compound & space group & functional & theoretical direct-gap volume deformation potential a$_V$ [eV] & bulk modulus of elasticity [GPa] \\
\hline
Na3SnSi3O9F & C2/m & DFT (r2SCAN) & -5.42 & 71.7 \\